Computed values

Within DD-PBE0 on HSE06 geometries, Bi_Si-Pt_Si in diamond cubic Si (space group #227) (charge 0, spin 1/2, about Cs symmetry, nucleus: Si with 4 Si at 2.35 to 2.36 Å, 3.47 Å from the atom with the most spin) (remark: the ground state is unsure; the isotropic part lacks core polarization) is found to have an isotropic ²⁹Si hyperfine coupling a of -18.6 MHz and an axial ²⁹Si hyperfine coupling b (A∥ = a + 2b) of -2.93 MHz.